When the (110) surface of TbGa in Cmcm (ending in Tb over Ga) is calculated with r2SCAN, the direction-averaged surface stress (tensile positive) is 0.1 N/m.